| Crystal | Symmetry | Case | Method | Remark | Result |
|---|---|---|---|---|---|
| regular As-As bond with added F near the interface of Al2O3 on As-terminated In0.5Ga0.5As(001) | - | 1.2 Å into the In0.5Ga0.5As from interface 1, the upper As-terminated (001) face of In0.5Ga0.5As against Al2O3 | r²SCAN | one site in one model; one charge is only metastable; the passivant doesn't stay bonded at the defect; includes a wider rearrangement of the stack; the same calculation in HSE06 missed its lab check | (+1/0) charge transition level above the VBM of In₀.₅Ga₀.₅As -0.87 eV; (0/-1) charge transition level above the VBM of In₀.₅Ga₀.₅As -0.27 eV |
| *CH₂CHCHCH₂O → *CH₂CHCHCH₂ + *O over Rh(111) | - | - | harmonic transition-state theory on r2SCAN+rVV10//rev-vdW-DF2 | the same calculation in rev-vdW-DF2 missed its lab check on barriers; the slab's lower magnetic state isn't used | log10 of the forward rate coefficient in s⁻¹ at 200 °C 5.5; log10 of the forward rate coefficient in s⁻¹ at 300 °C 6.9; log10 of the forward rate coefficient in s⁻¹ at 400 °C 7.9; log10 of the reverse rate constant in s⁻¹ at 300 °C, per site at unit coverages 0.5 |
| the gas-phase ion-pair formation e⁻ + MgCl(NCO) → Mg(NCO)⁺ + Cl⁻ + e⁻ | - | - | CCSD(T)//ωB97X-D3(BJ) | not checked against measurements | thermochemical onset at 0 K 9.00 eV |
| sapphire (aluminum(III) oxide) | - | Fe at an interstitial site | DD-RSH-CAM | a lower state may be missing; a charge may not be stable; the carriers may be the host's own; this method missed its lab check | most positive stable charge 5 e |
| gaseous ZrI | - | name: zirconium monoiodide | B2GP-PLYP-D3(BJ)//ωB97X-D3(BJ) | the doublet is spin-contaminated, so the true gap may differ much; a ground state's spin is unsure | electronic energy of the doublet relative to the quartet 0.15 eV |
| first transition state of In-P bond breaking in the wet etching of InP by aqueous OH⁻ (cluster model InCl₂(H₂O)-PH₂) | - | 3 further explicit waters, etchant at 1 mol/L, hydrolysis; at this point: 3 H transfers | ωB97M-V/SMD//B3LYP-D4 | - | Wiberg bond index of the In–P bond to the leaving group 0.67; intrinsic atomic orbital (IAO) charge on the In center 1.19 e; partial charge on the leaving phosphorus from intrinsic atomic orbital analysis -0.07 e |
| RhBr3 | C2/m | - | r2SCAN+rVV10//rev-vdW-DF2 | not checked against measurements; has imaginary modes | ΔE_f (from solid Rh and Br₂ gas) -0.80 eV per atom |
| B + Cs system (two neutral atoms in free space) | - | lowest electronic state found, classical scattering by the repulsive part of the potential, B striking Cs at rest, by laboratory energy | scalar-relativistic r2SCAN | not checked against measurements | −(1/N)(dE/dx)_n at E = 108 eV 46.7 eV Å²; −(1/N)(dE/dx)_n at E = 324 eV 74.4 eV Å² |